Calculated properties

Task: estimate the rev-vdW-DF2 result for (1,5-cyclooctadiene)(ethylcyclopentadienyl)iridium adsorbed on bare Ir(111) (coverage 0.63 per nm², intact) (remark: partly dissociated, with a bond stretched by over 18%).
Answer: shortest bond length between adsorbate Ir and surface Ir 2.64 Å